Ge incorporated on the Al sublattice in Al2Ru (space group I4/mmm) (sublattice concentration 1/32) was studied in DFT-r2SCAN, where its computed HOMO-LUMO gap equals 0.000 eV. Within DFT-PBEsol, the (100) face of PtMg2SrSi (space group I4mm) (4.4-Å-thick slab) (remark: doubtful) is found to have an average DOS within approximately ±0.2 eV of the Fermi level of 0.464 states/eV per atom. Within SevenNet-0 (machine-learned potential), a neutral Pb monovacancy (site 1 of 3) in TiZr2Pb3O9 (space group P3m1) (pure-element reservoirs, 30-atom supercell) is found to have an E_f of 4.11 eV. Within DFT-r2SCAN, the (110) face of Al2GeSe (space group I-42d) (8.1-Å-thick slab) is found to have a mean nearest-neighbour (NN) spacing of 2.440 Å, an extent of the slab's atomic coordinates along the surface normal of 6.928 Å and a minimum nearest-neighbour distance of 2.408 Å. Within DFT-r2SCAN, PdK2H3Cl (space group Amm2) is found to have a volume per atom of 19.0 Å³/atom. Within rVV10, a neutral Se-on-S antisite in NbMoSSe3 (space group Pmm2) (24-atom cell) is found to have an average DOS within approximately ±0.4 eV of the Fermi level of 0.560 states/eV per atom. AuPdPt2Mg4 (space group R-3m) was studied in DFT-r2SCAN, where its computed band-gap energy equals 0.00 eV. Ir incorporated on the Co sublattice in Co4TaZr (space group F-43m) (sublattice concentration 1/16) was studied in DFT-r2SCAN, where its average DOS within approximately ±0.4 eV of the Fermi level equals 1.035 states/eV per atom, its electron spin polarization in an energy window around E_F equals -0.37 %, its total spin magnetic moment of the cell equals 19.77 Bohr magnetons and its largest single-site spin moment (m_max) equals 1.507 Bohr magnetons. InGa5As3Sb3 (space group Cm) was studied in DFT-PBEsol, where its arithmetic mean of the Voigt and Reuss shear moduli equals 32.01 GPa, its VRH Young's modulus equals 80.80 GPa, its isotropic Poisson ratio (VRH) equals 0.262 and its empirically predicted hardness H_V equals 4.834 GPa. Ga3In3P4Sb2 (space group P1) was studied in r²SCAN+D3(BJ)-ATM+SOC, where its average DOS within approximately ±0.4 eV of the Fermi level equals 0.042 states/eV per atom. The (010) face of Cd2OS (space group Cm) (5.8-Å-thick slab) was studied in r²SCAN+D3(BJ), where its computed band-gap energy equals 1.55 eV. Within MACE-MPA-0 (machine-learned potential), MoNb5 (space group P4/mmm) is found to have a C11 of 310.0 GPa, a C12 of 131.2 GPa, a C13 of 124.2 GPa, a C33 of 297.9 GPa and a C44 of -2.75 GPa. Within DFT-PBEsol, the (11-20) face of Pd2LaBaSb2 (space group P-3m1) (6.8-Å-thick slab) is found to have an E_surf of 1.00 J/m2. PdBaGeSi2 (space group I4mm) was studied in DFT (LDA), where its average DOS within approximately ±0.2 eV of the Fermi level equals 0.362 states/eV per atom. Bi incorporated on the As sublattice (site 1 of 3) in Co3RhLa2As4 (space group C222) (sublattice concentration 1/12) was studied in DFT-PBEsol, where its energy of substitution equals 2.16 eV. Within HISS, the (110) surface of MgPd5Ag4 (space group P4/mmm) (4.5 Å film) (remark: doubtful: it includes the strain energy of another functional's geometry) is found to have an E_surf of 1.09 J/m2.